* bare, unpassivated (-111) surface of the monoclinic polymorph of HfO2, surface Hf atom (bonded to 6 O, and to Xe of the adsorbate; 1.2 Å below the adsorbate-free surface's top heavy atom) beside reacted XeF2 (split into Xe (on Hf) and 2 × F (on Hf)), θ = 0.76 nm⁻²: r2SCAN+rVV10 (remark: other products may be lower) smallest bonded Hf–O distance 1.98 Å, maximum bond distance r_max(Hf–O) 2.27 Å, Hf–Xe(ads) bond length 3.29 Å
* amorphous oxide with a metal composition of In:Ga:Zn = 1:2:1, Zn atom (bonded to 4 O; 3.04 Å from the defect) at an O vacancy holding one H (charge -1; as H on metal; the missing O was bonded to 3 Ga; nearest metals Ga at 1.4 Å, Zn at 2.0 Å, Ga at 2.3 Å, Zn at 3.0 Å and Ga at 3.2 Å): HSE06 on r2SCAN geometries (remark: such values missed their lab check; a learned potential made the glass; metals trap two of the electrons, and in HSE06 such forms are almost never as stable as charge +1) zinc-67 quadrupolar coupling C_Q -20.6 MHz
* niobium carbide [Fm-3m], Mo on the Nb site (Mo_{Nb}): r2SCAN meta-GGA (remark: not checked against measurements) heat of solution of molybdenum (references: bulk Mo and bulk Nb) 1.59 eV
* gaseous CuCl(OH2), name: aquachlorocopper: binary-encounter-Bethe (BEB) theory on Hartree-Fock orbitals with an ωB97M-V threshold (remark: not checked against measurements; its ionization threshold is unsure; Hartree-Fock's electronic state may differ from DFT's) maximum total EI cross section 9.04 Å², electron impact energy at maximum σ_ion 88 eV
* reaction 2 NiCp2(g) + Si2H6(g) → Ni2Si(s) + cyclo[CH(SiH3)CHCHCHCH](g) + 3 CpH(g): rev-vdW-DF2 (remark: this method missed its lab check, putting depositions too far uphill) reaction energy from total electronic energies -3.77 eV, Gibbs free energy of reaction at 200 °C and 1 bar partial pressure of each gas -4.25 eV, Gibbs free energy of reaction at 300 °C and 1 bar partial pressure of each gas -4.38 eV, Gibbs free energy of reaction at 400 °C and 1 bar partial pressure of each gas -4.50 eV
* elementary step MoNF2* → MoF2* + N* over Mo/N-terminated β-Mo2N(001): harmonic transition-state theory on r2SCAN+rVV10//rev-vdW-DF2 (remark: the same calculation in rev-vdW-DF2 missed its lab check on barriers; the saddle has no imaginary mode on a rigid slab; the barrier may be too low, as DFT didn't follow the whole path) log10 of the forward rate coefficient in s⁻¹ at 200 °C -0.2, log10 of the forward rate coefficient in s⁻¹ at 300 °C 2.2, log10 of the forward rate coefficient in s⁻¹ at 400 °C 3.9, lg(k_rev/s⁻¹) at 300 °C, site-normalised, unit coverages 2.6
* dissociative attachment process e + NbOCl2 → O⁻ + NbCl2 in the gas phase: ωB97M-V//ωB97X-D3(BJ) (remark: not checked against measurements) 0 K thermochemical limit for the reaction 5.75 eV
* gaseous Mo(OMe)4: PBE0-D3(BJ) (remark: a ground state's spin is unsure) singlet–triplet splitting, E_T − E_S -7.9 kJ/mol
* hydroxylated monoclinic ZrO2(-111), with 4.5 bridging OH per nm², reaction O-H* + MoO2Cl2 → O-MoO2Cl* + HCl at a full inhibitor layer of ethanol (bound by EtOH + OH* → C2H5O* + H2O; 4.5 per nm²), less one molecule per cell,, 1.33 nm² cell, gas at 10 Pa: transition-state theory on r2SCAN+rVV10 (remark: not checked against measurements; a higher saddle may lie on the way; an unconfirmed saddle; the separated products may be too high; with estimated vibrations) log10 of net reaction events per site per second at 250 °C, disregarding competing reactions 4.2, log10 of net reaction events per site per second at 400 °C, disregarding competing reactions 4.2, log10 of net reaction events per site per second at 550 °C, disregarding competing reactions 4.1
* adsorbate-free InP(110), reaction Zn(CH3)2(g) → ZnCH3* + CH3* (dissociative adsorption; ZnCH3 goes to the P atom and CH3 to the In atom) at two top atoms that surface each other across a trough (bare In and bare P), A = 1.47 nm² per surface cell: transition-state theory on HSE06-D3(BJ)//r2SCAN+rVV10 (remark: r2SCAN+rVV10 missed its lab check on barriers) lg(k/s⁻¹), adsorbed state → TS, at 400 °C 11.6, lg(k/s⁻¹), adsorbed state → TS, at 550 °C 11.9, lg(k/s⁻¹), adsorbed state → TS, at 700 °C 12.1
* (10-14) NiCl2 surface, reaction Ni(CNCH3)* + CNCH3(g) → Ni(CNCH3)2* at a top Ni atom (originally bonded to 5 Cl), surface area of 1.44 nm² per cell: RPBE//r2SCAN+rVV10 (remark: not checked against measurements) ΔE_rxn for the ligand-uptake step 0.01 eV
* gas-phase reaction CoH(PF3)4 → Co(PF3)4 + H: a collision-limit estimate on r2SCAN-D4//PBE0-D3(BJ) with Lindemann falloff (remark: not checked against measurements) log k upper limit (base 10, k in s⁻¹) at 300 °C and 100 Pa N2 -9.5
* otherwise clean Si(001)-2×1, reaction Br* + H* → HBr(g) (recombinative desorption) at facing atoms of two dimer rows (Ge-Br and Ge-H), 2.36 nm² cell: rev-vdW-DF2//r2SCAN+rVV10 (remark: r2SCAN+rVV10 missed its lab check on barriers; a bare dimer is flat rather than buckled in some state; a state with two lone dangling bonds may have a lower, spin-polarized form; no saddle was found) ΔE‡ 1.48 eV
* Ga-Lu co-doped wurtzite AlN with 12.5% Ga and 12.5% Lu on the cation sites, zero pressure, one Al36Ga6Lu6N48 SQS: r2SCAN meta-GGA (remark: not checked against measurements) unit-cell parameter a 3.192 Å, unit-cell dimension along the c axis 5.079 Å
* bcc-Mo Σ19 (116)[1-10] symmetric tilt grain boundary containing C, interstitial occupancy, solute areal density of 1.63×10¹⁴ cm⁻²: LAK + Landauer transport (remark: the same calculation in r2SCAN missed its lab check on pure metals' clean boundaries; may not be converged) solute contribution to the specific grain boundary resistance -0.092 fΩ m², area-specific resistance 0.805 fΩ m², mean electron reflection probability 48.9 %, Landauer conductance per unit cross-sectional area 0.6079 ×10¹⁵ S/m²
* reactant complex of the gas-phase reaction HfI4 + cyclo[NHSiH2NHSiH2] → Hf(cyclo[NSiH2NHSiH2])I3 + HI, singlet; second reactant: a molecular model of a silazane ring of two Si; surface modeled: silicon nitride: ωB97X-D3(BJ) (remark: a structure keeps a stray imaginary mode) S − S(separated reactants) at 298 K and 1 bar -168.9 J/(mol K)